Computed values

intermetallic ScZrRhCu (F$\bar{4}$3m) (+1.5% biaxial strain in the (001) plane) was studied in DFT-PBEsol, where its minimum optical phonon frequency ω$_{min}$ at the Γ point (imaginary modes negative) equals 81.49 1/cm. BaAu2SiTe3Se (P1) (-1.6% uniaxial strain along [100]) was studied in DFT (r2SCAN), where its minimum optical phonon frequency ω$_{min}$ at the Γ point (imaginary modes negative) equals 21.81 1/cm.